Computed values

| compound | space group | case | functional | remark | ΔE relative to the Amm2 ordered structure (100% unlike pairs) [meV per atom] |
|---|---|---|---|---|---|
| SrPbBiTaO₆ | #38 | ordering with Amm2 symmetry, 0% of pairs unlike | HSE06 | doubtful: it includes the strain energy of another functional's geometry | -5.344 |